Simulation summary

LDA predicts that Pt$_4$Co$_4$Al [I4/mmm, no. 139] has an elastic constant C13 of 199.0 GPa, an elastic constant C33 of 342.1 GPa, an elastic constant C44 of 160.1 GPa, a largest spin moment on one atom of 1.581 μB, a magnetocrystalline anisotropy (positive for an easy axis) of 0.332 meV/atom and a magnetocrystalline anisotropy per volume (positive for an easy axis) of 4.232 MJ/m³.
PBEsol gives In$_3$Ga$_4$P$_3$Sb$_4$ [R3m, no. 160] (at 8 GPa) a calculated band gap of 0.00 eV.
r2SCAN+D3(BJ) gives TaSn$_2$S$_6$ [C2/m, no. 12] a density of states within about 0.2 eV of the Fermi level of 0.179 states/eV per atom, a shear modulus (Hill average) of 23.90 GPa, a Young's modulus (Hill average) of 58.99 GPa and a Poisson's ratio (Hill average) of 0.234.
r2SCAN+D3(BJ)-ATM predicts that Sc$_2$CuIn$_3$ [P3m1, no. 156] has a calculated band gap of 0.00 eV.
PBEsol predicts that MgMnCu$_2$N [P4/mmm, no. 123] (remark: not the ground state) has a volume of 11.9 Å³ per atom.
HSE06+D3 gives Hf$_2$Zr$_2$S$_7$Se [P3m1, no. 156] (uniaxial ε_[0001] = +2%, ε$_⊥$ = 0) a calculated smallest direct gap of 1.846 eV, a hole mass (harmonic mean over directions) of 0.325 m_e, an energy relative to the unstrained cell of 0.406 meV/atom and a uniaxial stress, positive in tension of 0.401 GPa.
BEEF-vdW gives Hf4Co3Au [Pm] a volume of 17.1 Å³ per atom.
HSE06 gives Au3AsSeS2 [Cm] a calculated smallest direct gap of 1.821 eV.
LDA predicts that RbTlF$_2$ [Amm2, no. 38] has a volume of 20.7 Å³ per atom.
WC predicts that Ti$_5$Rh$_4$Co [P4/mmm, no. 123] (remark: doubtful) has a net moment of 0.06 μB per atom.
r2SCAN+SOC predicts that NbW$_7$ [P4/mmm, no. 123] has a density of states within about 0.2 eV of the Fermi level of 0.341 states/eV per atom.
r2SCAN predicts that K$_2$SrZn$_2$Se$_3$S [P1, no. 1] (P1-ordered, unlike-pair fraction 41%) has an energy of formation of -1.39 eV per atom.